Computed values

Formula  Symmetry  Functional  Remark  Energy of mixing from KI and LiI in the Fm-3m structure [meV/atom]
tetragonal I$_{2}$KLi  P4/mmm, tetragonal  PBE+D3(BJ)  doubtful: the cell and its end members may not have kept one structure  117.5
cubic I$_{4}$KLi$_{3}$  Pm$\bar{3}$m, cubic  rSCAN  doubtful: it includes the strain energy of another functional's geometry  86.58